First-principles data

We ran r2SCAN meta-GGA on a C dangling bond (backed by three Si) with added SH near the interface of SiO2 on the polar faces of 4H-SiC (0.9 Å into the 4H-SiC from its (000-1) carbon-face interface with SiO2 (interface 2)) (remark: one site in one model; a lower structure may be missing; the same calculation in HSE06 missed its lab check) and found that its position of the +1/0 charge transition level relative to the valence-band maximum of 4H-SiC is 0.12 eV.